Calculations on the gas-phase reaction GaEt3(NH3) → GaEt3 + NH3 with ωB97M-V//PBE0-D3(BJ) (remark: this method missed its lab check) yield a bond-breaking enthalpy at 298 K of 66.4 kJ mol⁻¹, a reaction free energy at 298 K and 1 bar of 26 kJ mol⁻¹, a reaction free energy at 500 K and 1 bar of -1 kJ mol⁻¹ and a reaction free energy at 700 K and 1 bar of -28 kJ mol⁻¹. With HSE06 on r²SCAN geometries, we obtain for 3C-SiC (space group F-43m) doped with 1.5×10²¹ cm⁻³ Sb occupying 3.12% of the C sites (periodic dopants in the neutral charge state, lattice vectors of the r2SCAN-relaxed undoped host, spin-orbit effects omitted) (remark: not checked against measurements) a rigid-band Fermi level above the CBM of the pristine host at the same electron density of 0.658 eV and a DOS(EF) of the pristine host under equivalent rigid-band electron doping of 3.9e+21 per eV per cm³. Calculations on the cleavage of the Si–O bond by HF in water for the SiF3-OSiF3 cluster model of SiO2 (3 extra explicit H2O, [etchant] = 1 M, associative pathway) with LC-ωPBE-D3(BJ)/SMD//B3LYP-D4 (remark: this method missed its lab check; no saddle was found, so a constrained structure stands in for it) yield a Gibbs energy ΔG at 25 °C of transition state 3 (silicon–oxygen bond cleavage accompanied by hydrogen transfer) referenced to infinitely separated reactants of 6.4 kJ mol⁻¹. With scalar-relativistic Hartree-Fock, we obtain for a single gas-phase pair of neutral Be and B atoms (lowest electronic state found, relative to the separated-atom limit) (remark: not checked against measurements) a pair interaction energy at an interatomic distance of 0.05 Å of 4344.0 eV, a pair interaction energy at an interatomic distance of 0.07 Å of 2811.7 eV, a pair interaction energy at an interatomic distance of 0.1 Å of 1725.6 eV, a pair interaction energy at an interatomic distance of 0.125 Å of 1250.2 eV, a pair interaction energy at an interatomic distance of 0.15 Å of 948.0 eV and a pair interaction energy at an interatomic distance of 0.2 Å of 588.8 eV. With B2GP-PLYP-D3(BJ)//ωB97X-D3(BJ), we obtain for the gas-phase ion-pair formation e⁻ + Ga(allyl)2 → Ga(allyl)⁺ + allyl⁻ + e⁻ (remark: not checked against measurements) a thermodynamic threshold energy at 0 K of 7.43 eV. Calculations on Au diffusion within the Σ5 symmetric tilt grain boundary with (310) boundary plane and [001] tilt axis in fcc Cu with RPBE (remark: the same calculation in r2SCAN missed its lab check) yield a segregation energy, E_seg, with respect to the most stable bulk site in Cu (negative for attraction) of -0.52 eV. With hybrid DFT (HSE06), we obtain for an N dangling bond (backed by two Al and one Ga) near the interface of SiO2 on the polar faces of Al0.25Ga0.75N (1.0 Å into the Al0.25Ga0.75N from interface 2, the N face, (000-1), of Al0.25Ga0.75N against SiO2, Fermi level at the VBM of Al0.25Ga0.75N, against H2 molecules) (remark: one site in one model; not checked against measurements) an E^f (q = 0), H-passivated site as reference of 2.56 eV and an E^f (q = -1), H-passivated site as reference of 4.34 eV. Calculations on Si(CH3)3(N(CH3)2) adsorbed on the W(110) surface with optB88-vdW//rev-vdW-DF2 (remark: the same calculation in rev-vdW-DF2 missed its lab check on binding energies) yield a harmonic Gibbs free energy of adsorption at 10 Pa and 200 °C of 0.25 eV, a harmonic Gibbs free energy of adsorption at 10 Pa and 300 °C of 0.54 eV and a harmonic Gibbs free energy of adsorption at 10 Pa and 400 °C of 0.83 eV. Calculations on self-trapped holes (peroxide, charge state +2) in amorphous In-Zn-O (In:Zn = 1:3) (on atoms up to a few Å from an O site at the VB top, whose original bonds to Zn measured 1.91, 1.93, 1.97 and 2.18 Å) with DFT (r2SCAN) (remark: a learned potential made the glass; not checked against measurements, and a related check on crystals missed; a single hole may be bound too weakly; one site in one model; the holes would rather be in the valence band) yield an effective electron–electron correlation energy U of 0.01 eV. With r²SCAN+rVV10//rev-vdW-DF2, we obtain for the reaction AlBr2* → AlBr* + Br* on Mo(111) (remark: the same calculation in rev-vdW-DF2 missed its lab check) an activation energy (Ea) relative to the adsorbed reactant state of 0.10 eV. Calculations on dissociation of adsorbed Ru(CO) into Ru* and CO* on Ru(0001) with optB88-vdW//rev-vdW-DF2 (remark: the same calculation in rev-vdW-DF2 missed its lab check) yield an activation energy (Ea) relative to the adsorbed reactant state of 0.26 eV. Calculations on Zn/Hf co-substituted wurtzite GaN with cation-site fractions of 25% Zn and 25% Hf (zero external stress, single Ga24Zn12Hf12N48 SQS cell, lowest-lying free (unconstrained) switching path found, 48-f.u. cell) with DFT-PBEsol (remark: not checked against measurements) yield a polarization reversal barrier of 71.3 meV per formula unit. With transition-state theory with Eckart tunneling on PBE0-D3(BJ)//ωB97X-D3(BJ), we obtain for the gas-phase reaction Al(CH3CH(CH3)O)(CH3)2 + cyclo[NHSiH2NHSiH2] → Al(NHSiH2NHSiH2CH3)(CH3CH(CH3)O)(CH3) (second reactant: a molecular model of a silazane ring of two Si; surface modeled: silicon nitride) (remark: not checked against measurements; a structure keeps a stray imaginary mode; overstated, as the saddle lies below the reactants) a log10 of the high-pressure-limit rate constant (cm³ molecule⁻¹ s⁻¹) at 100 °C of -12.5, a log10 of the high-pressure-limit rate constant (cm³ molecule⁻¹ s⁻¹) at 200 °C of -13.4, a log10 of the high-pressure-limit rate constant (cm³ molecule⁻¹ s⁻¹) at 300 °C of -13.9 and a log10 of the high-pressure-limit rate constant (cm³ molecule⁻¹ s⁻¹) at 400 °C of -14.3. Calculations on carbon substituting for oxygen next to carbon substituting for oxygen in monoclinic ZrO2 (most stable geometry for each charge state) with hybrid DFT (HSE06) (remark: its two charges lie on unlike sites or axes; not checked against measurements) yield a (0/+1) level relative to the valence band maximum of 3.68 eV, a rate of change with pressure of ET − EV for the (+1/0) level of 39 meV/GPa and a linear pressure coefficient of E_CBM − ε(+1/0) of -43 meV/GPa. With HSE06-D3(BJ)//r²SCAN+rVV10, we obtain for the etch step (*N)2(*NH)SiBr + HF(g) → (*N)2SiBrF···*NH2 (HF adding across the Si-N back bond (to *NH)) on β-Si3N4(0001) with 6.0 × 10¹⁴ NH2/cm² and 6.0 × 10¹⁴ NH/cm² (1.50 nm² surface cell) (remark: not checked against measurements; other bonds change too; the product isn't quite the equation's) a relative energy of the product (separated reactants = 0) of -0.79 eV. Calculations on the gas-phase dissociation MoCp(NH2) → MoCp + NH2 with r²SCAN-D4//ωB97X-D3(BJ) (remark: not checked against measurements) yield a D_0 of 4.08 eV. Calculations on the gas-phase dissociation PhOMe⁺ → OPh⁺ + CH3 (parent molecule: anisole) with ωB97M-V//ωB97X-D3(BJ) (remark: not checked against measurements) yield an energy change on dissociation at 0 K of 3.23 eV. Calculations on the band of the Ge-O stretch of OH bonded to Ge and Hf (one mode per cell) at the reacting site after the step O-H* + HfCl4 → O-HfCl3* + HCl on OH/H-terminated Ge(100)-(2×1) (one of each per dimer, all OH on the same side of the dimer row) (cell area 1.3 nm²) with DFT-PBEsol (remark: the product may have lower forms) yield an average bond length for the stretching mode of 1.915 Å. With DFT-PBEsol, we obtain for tetragonal (P42/nmc) ZrO2 with La on 6.25% of the cation sites and H on 3.12% of the anion sites (stress-free, one quasi-random Zr30La2O62H2 cell) (remark: the same calculation in r2SCAN+rVV10 missed its lab check) a mean static relative permittivity at constant strain of 52.8, a smallest principal static relative permittivity, strain-clamped of 22.3, an intermediate principal low-frequency dielectric constant at constant strain, ionic plus electronic of 62.5 and a highest principal static k value at fixed strain of 73.6. Calculations on substitutional N at the O site in low-density amorphous InGaZnO4 (ρ = 4.75 g/cm³) (for EF at the conduction band minimum and ½N2 and ½O2 reservoirs, at the oxygen site formerly bound to indium at 2.11, 2.14 and 2.26 Å) with hybrid DFT (HSE06) (remark: a learned potential made the glass; not checked against measurements, and a related check on crystals missed; a single hole may be bound too weakly; one site in one model) yield a charged-state formation energy (q = 0) of 4.51 eV. With RPBE on rescaled rev-vdW-DF2 geometries, we obtain for Hf-substituted RuAl(100) (Al-terminated, one Al → Hf, site depth 2.8 Å) (remark: the same calculation in rev-vdW-DF2 missed its lab check on pure metals) a substitutional energy of Hf at the Al site (μ_Hf and μ_Al from the pure solids) of -0.26 eV and a solute segregation energy (zero at the corresponding site 5.8 Å deep, negative where this site is more stable) of 0.11 eV. With a collision-limit estimate on CCSD(T)//PBE0-D3(BJ), we obtain for the gas-phase reaction CoCp(CO)(N2) → CoCp(CO) + N2 (remark: not checked against measurements; a ground state's spin is unsure; a large T1 diagnostic) an upper limit of log10 k∞ (k∞ in s⁻¹) at 200 °C of 10.9, an upper limit of log10 k∞ (k∞ in s⁻¹) at 300 °C of 12.2 and an upper limit of log10 k∞ (k∞ in s⁻¹) at 400 °C of 13.0. Calculations on rutile TiO2 with 1 Ti replaced by Zr in a supercell of 8 formula units ((001) film biaxially strained by -2%, C2 structure, indexed on the parent rutile cell with a ≤ b) with DFT (LDA) (remark: not checked against measurements; functionals disagree on whether it's polar; the cell is polar, so this may be a frozen ferroelectric's response; undoped rutile TiO2 comes out much too soft; includes local shifts around the defects) yield an ionic polarisation (point-charge model, formal valences) of 4.2 μC/cm². Calculations on AsH3 adsorbed on dimerized Si(100)-(2×1) surface saturated with one Cl atom per dimer atom (supercell area 1.18 nm², p_gas = 10 Pa) with transition-state theory on ωB97M-V//r²SCAN+rVV10 (remark: not checked against measurements) yield a log10 of the equilibrium fractional coverage by the intact molecule at 250 °C, ignoring reactions of -8.8. With DFT (r2SCAN), we obtain for an O atom (bonded to 2 In and 2 Zn; 3.09 Å from the defect) at interstitial H (charge -1; as H on metal; nearest metals In at 1.8 Å, Zn at 1.9 Å, Ga at 2.7 Å, In at 2.9 Å and In at 3.3 Å) in amorphous oxide with a metal composition of In:Ga:Zn = 3:1:1 (remark: such values missed their lab check; a learned potential made the glass; usually not the lowest form at this charge) a ¹⁷O C_Q of 3.03 MHz and an EFG asymmetry parameter η of 0.41. Calculations on interstitial Cl in zinc-blende GaP (F-43m) with hybrid DFT (HSE06) (remark: a lower state may be missing; this method missed its lab check) yield a (−1/+1) level relative to the valence band maximum of 1.61 eV and a (−1/+1) level's depth below the conduction band minimum of 0.65 eV. With HISS, we obtain for near-interface regular Si–O bond, a-SiO2 on a-InGaZnO4 (0.4 Å into the amorphous InGaZnO4 from interface 1, total charge 0, reaction: among the atoms of Si-O + a free H atom, a step that breaks In-O, In-O and Zn-O and forms In-O, Zn-O, Zn-O and O-H) (remark: one path at one site in one model; not checked against measurements) an energy of the initial state relative to the neutral site alone and a free H atom of 0.49 eV. With DD-PBE0 on HSE06 geometries, we obtain for carbon substituting for silicon next to carbon substituting for silicon in alpha-quartz SiO2 (P3221, trigonal) (charge +1, spin 1/2, about C1 symmetry, nucleus: O with 1 Si at 1.66 Å, with the most spin) an isotropic part of the ¹⁷O hyperfine tensor of -47.7 MHz, an electron–nuclear dipolar coupling constant T for ¹⁷O (A∥ = A_iso + 2T) of -137 MHz, a ¹⁷O CQ of -16.2 MHz and a spin-up minus spin-down electron count in the atom's Voronoi cell of 0.955 electrons. With PBEsol + transition-state theory with r²SCAN vibrations, we obtain for the Cu adatom on Al-terminated θ-CuAl2(211) (unreconstructed surface, lowest-energy termination) (remark: the same calculation in r2SCAN missed its lab check on pure metals' adatoms; a lower path may exist; this ideal face wouldn't be stable in equilibrium) a log10 D of the defect itself, not weighted by its concentration, in cm²/s at 300 °C across [-111] of -10.9. Calculations on a single gas-phase pair of neutral Y and Bi atoms (lowest electronic state found, classical scattering, repulsive part of the potential, vs. center-of-mass energy) with scalar-relativistic LDA (remark: not checked against measurements) yield a σMT(E = 100 eV) of 5.88 Å², a σMT(E = 300 eV) of 3.69 Å², a σMT(E = 1000 eV) of 2.08 Å² and a σMT(E = 3000 eV) of 1.14 Å². With a collision-limit estimate on PBE0-D3(BJ), we obtain for the gas-phase reaction AlH2(NEt2) → AlH2 + NEt2 (remark: not checked against measurements) an upper limit of log10 k∞ (k∞ in s⁻¹) at 200 °C of -21.9, an upper limit of log10 k∞ (k∞ in s⁻¹) at 300 °C of -14.8 and an upper limit of log10 k∞ (k∞ in s⁻¹) at 400 °C of -9.8. Calculations on wurtzite GaN with Zn on 16.7% of the cation sites and Zr on 16.7% of the cation sites ((0001) film at -2% biaxial strain, one quasi-random Ga32Zn8Zr8N48 cell, single domain) with r²SCAN+rVV10 (remark: not checked against measurements) yield an elastic stiffness constant C11 of 310 GPa, an elastic stiffness constant C12 of 156 GPa, an elastic stiffness constant C13 of 124 GPa, an elastic stiffness constant C33 of 310 GPa and an elastic stiffness constant C44 of 67 GPa.